Ag₂Al₃ (space group No. 164) by HSE06 -> calculated band gap 0.00 eV
NaKTl2Br4 (space group Cmmm) by DSH -> calculated band gap 3.88 eV
K₂HfTeO₆ (space group No. 225), +2.4% uniaxial strain along [001], other dimensions held by PBEsol -> calculated band gap 2.17 eV
TlZnRhI₆ (space group No. 149), on the lattice of TlCdRhI6 by HSE06 -> calculated band gap 1.95 eV
AlBAs2 (space group P-4m2), on the lattice of AlBP2 by r²SCAN -> calculated band gap 0.58 eV
HfZrSnC (space group No. 164) by HSEsol -> calculated band gap 0.00 eV
AcKSe₂ (space group No. 166), -3% biaxial strain in the (0001) plane, other dimensions held by HSE06 -> calculated band gap 3.13 eV
Zr₂W₃N₅ (space group No. 187) by HSE06 -> calculated band gap 0.00 eV
Ta₆CN₅ (space group No. 38) by HSEsol -> calculated band gap 0.00 eV
GaBP2 (space group R3m), +1% biaxial strain in the (0001) plane by HSE06 -> calculated band gap 1.31 eV
RbMgAsBr₅Cl (space group No. 1) by GW (G0W0 from r2SCAN) -> calculated band gap 5.02 eV
Ta₂Al₃ (space group No. 12) by HSE06 -> calculated band gap 0.00 eV